Calculated properties

| Crystal | Symmetry | Case | Theory | Remark | Result |
|---|---|---|---|---|---|
| Rb2LiDyBr6 | Fm-3m | electrons as charge carriers | r2SCAN+SOC | - | peak τ-scaled power factor σS²/τ at 300 K under the constraint abs(S) ≥ 100 μV K⁻¹ 13 ×10¹⁰ W/(m K² s) |
| PbTa2V2O11 | R-3m | - | r²SCAN | has imaginary modes | lowest phonon frequency ω_min (imaginary shown as negative) -60 cm-1; upper limit of the phonon spectrum 1056 cm-1; highest LO phonon frequency at Γ 1055 cm-1 |
| CuMg2GaS4 | I-42m | at 600 K | r²SCAN | - | a-axis phonon thermal conductivity κph 3.1 W m⁻¹ K⁻¹; κph ∥ b 3.1 W m⁻¹ K⁻¹; κL along c 2.7 W m⁻¹ K⁻¹ |
| Ba3Si4P6 | P2_1/m | at 300 K | r²SCAN | - | 3rd-order/2nd-order force ratio in percent for thermal displacements with classical statistics 17; percentage contribution of four-phonon processes to the scattering of heat-carrying phonons 17; coherence contribution to lattice thermal conductivity in percent 14 |